Formula & Space group & System & Method & Remark & Work function Φ [eV] \\
\hline
Au₂In₂SnBi & R3m, No. 160 & (11-20) slab, 9.3 Å thick & r2SCAN & - & 4.3 \\
CoTeO₃ & Pnma, No. 62 & (0 0 1) slab, 5.3 Å thick & PBEsol & not the ground state; doubtful & 3.6 \\
Ti₂NbAl₃ & P-3m1, No. 164 & (11-20) slab, 6.8 Å thick & r2SCAN & - & 4.4 \\
Ti₂InN & R3m, No. 160 & (11-20) slab, 9.1 Å thick & vdW-DF3-opt1 & - & 3.7 \\
TaCoCuAl & F-43m, No. 216 & (1 1 0) slab, 10.5 Å thick & PBEsol & - & 4.8 \\
Ta₂RuCoSi₂ & R-3m, No. 166 & (11-20) slab, 3.9 Å thick & HISS+SOC & - & 4.1 \\
ScCuIn & P-62m & (10-10) surface, 19.0 Å film & PBEsol & - & 3.8 \\
LaRu₂GeP & I4mm, No. 107 & (1 0 0) slab, 6.2 Å thick & SG4 & - & 3.9 \\
Mn₃Ga₂Al₂ & - & slab cut parallel to the (100) plane, thickness ≈ 8 Å, indices referred to the ordered cell, Tl substituted for the outermost Al & LDA & - & 4.5 \\
NbW2Si6 & I4/mmm & (110) surface, 9.1 Å film & PBEsol & - & 4.3 \\
CuPSe & Pnma, No. 62 & (0 0 1) slab, 8.0 Å thick & HSE06 & - & 5.3 \\
LaAu₂ZnAl & - & slab cut parallel to the (100) plane, ≈8 Å thick, Al → Ge substitution at the outermost Al sites & HSE06 & - & 3.6 \\